Simulation summary

Within r2SCAN+rVV10, monoclinic MgGa3Sb8O16N in P2 is found to have a calculated energy band gap of 1.35 eV. Within r²SCAN, Th4C3N in R-3m is found to have a volume per atom of 19.0 A^3/atom. rhombohedral CsBO2 in R-3c was studied in r2SCAN+rVV10, where its formation energy per atom equals -2.47 eV per atom. When it is measured, the formation enthalpy is -972 kJ/mol, or -2.519 eV/atom (298 K). The (213) surface of TaInAl2 in I4/mmm was studied in r²SCAN, where its workfunction equals 4.18 eV.